Calculated properties

[HSE06] orthorhombic bismuth phosphate (Cmcm, orthorhombic), selenium at the oxygen position (site 2 of 2), 6.25% Se: mean distance between the dopant and the closest atom = 2.192 Å, relative change in volume per atom = 12.68 %
[r2SCAN] monoclinic cesium tetraiodoferrate(III) (P2_1/c, monoclinic), sulfur at the iodine position (site 4 of 4), 1 in 16 (remark: not the ground state): mean distance between the dopant and the closest atom = 2.122 Å, relative change in volume per atom = -0.200 %
[r2SCAN] Mg2V2O7 (P-1), As substituting for O (site 2 of 7), 3.57% As: mean distance between the dopant and the closest atom = 1.780 Å, relative change in volume per atom = 1.615 %
[HSE06] triclinic K2N2O5 (P1, triclinic), selenium at the oxygen position (site 2 of 5), 1 in 20: mean distance between the dopant and the closest atom = 1.859 Å, relative change in volume per atom = 3.577 %
[r²SCAN+rVV10] monoclinic CoC14N2H18O5 (Pm, monoclinic), chlorine at the oxygen position (site 1 of 5), 1 in 5: mean distance between the dopant and the closest atom = 1.805 Å, relative change in volume per atom = 6.959 %
[r2SCAN] monoclinic CsC2N5 (C2/c, monoclinic), aluminum at the carbon position (2-fold site), 1 in 8: mean distance between the dopant and the closest atom = 1.779 Å, relative change in volume per atom = 7.353 %
[HSE06] orthorhombic VMgO3 (Cmcm, orthorhombic), cadmium at the vanadium position, 1 in 8: mean distance between the dopant and the closest atom = 2.055 Å, relative change in volume per atom = -2.550 %
[r2SCAN] rhombohedral NiNaAsO4 (R-3, rhombohedral), chlorine at the oxygen position (3-fold site), 1 in 24: mean distance between the dopant and the closest atom = 2.225 Å, relative change in volume per atom = 1.151 %